Crystal; Symmetry; Case; Theory; Remark; Result
orthorhombic GdMnO₃; -; absolute temperature 600 K; r²SCAN+U; -; "phonon thermal conductivity in the a direction inside one 100 nm grain 2.2 W m⁻¹ K⁻¹; b-axis κ_ph within one 100 nm crystallite 3.1 W m⁻¹ K⁻¹; lattice thermal conductivity along the c axis within a single 100 nm grain 2.4 W m⁻¹ K⁻¹"
beta-B₃Si; -; p-type conduction; r²SCAN+SOC; -; largest ratio of power factor to scattering time at 300 K with a thermopower of at least 100 μV/K in magnitude 7.5 ×10¹⁰ W/(m K² s)
CaB6; Pm-3m; -; HSE06+SOC; -; "undoped Seebeck coefficient at 300 K 1 μV K⁻¹; undoped Seebeck coefficient at 600 K 4 μV K⁻¹; undoped Seebeck coefficient at 900 K 4 μV K⁻¹"
Ti7SiN8; Fm-3m; -; r2SCAN; -; "root-mean-square displacement of Ti along one axis at 298 K 0.059 angstrom; root-mean-square displacement of Si along one axis at 298 K 0.060 angstrom; root-mean-square displacement of N along one axis at 298 K 0.059 angstrom"
hexagonal AgNd₃S₇Si; P6₃; -; r2SCAN; -; mean LO phonon frequency ω_LO 33 meV
monoclinic Ag₂CdS₃SiTe; Cm; conduction electrons; HSE06+SOC; -; "Seebeck coefficient at 300 K and a carrier concentration of 1e+18 cm⁻³ -289 μV K⁻¹; Seebeck coefficient at 300 K and a carrier concentration of 1e+19 cm⁻³ -118 μV K⁻¹; Seebeck coefficient at 300 K and a carrier concentration of 1e+20 cm⁻³ -31 μV K⁻¹"
monoclinic As₂Be; C2/c; -; r2SCAN; -; "energy above hull (E_hull) 0.0 meV atom⁻¹; crystal binding energy relative to isolated atoms 3.42 eV atom⁻¹; crystal density 4.65 g/cm3"
Sr2YFeO5; Cmc21; -; r²SCAN+U; -; "F_vib(50 K) 54 meV atom⁻¹; F_vib(100 K) 52 meV atom⁻¹; F_vib(200 K) 41 meV atom⁻¹; F_vib(298 K) 21 meV atom⁻¹; F_vib(600 K) -78 meV atom⁻¹; F_vib(1000 K) -267 meV atom⁻¹"
monoclinic O₃SrTe; P2₁/c; p-type conduction; r²SCAN+SOC; The holes are so heavy that they may hop rather than move in bands, which the calculation assumes; "Seebeck coefficient at 300 K and a carrier concentration of 1e+18 cm⁻³ 761 μV K⁻¹; Seebeck coefficient at 300 K and a carrier concentration of 1e+19 cm⁻³ 562 μV K⁻¹; Seebeck coefficient at 300 K and a carrier concentration of 1e+20 cm⁻³ 365 μV K⁻¹; Seebeck coefficient at 300 K and a carrier concentration of 1e+21 cm⁻³ 171 μV K⁻¹"
monoclinic GaInSe₂Te₂Zn; C2; -; r²SCAN+rVV10 and r²SCAN; signs depend on the cell's orientation; "piezo coefficient d34 2.2 pC/N; piezo coefficient d36 -2.4 pC/N"
orthorhombic BiFS; Pnma; -; r²SCAN+SOC; -; undoped Seebeck coefficient at 900 K -281 μV K⁻¹
monoclinic Ba₃MoO₉Zr₂; C2/m; -; HSE06; -; "high-frequency dielectric constant ε_∞ 4.77; index of refraction 2.18; n_max − n_min 0.022; R (below E_g) 0.138; electronic polarizability α_e 28.8 Å³ per formula unit"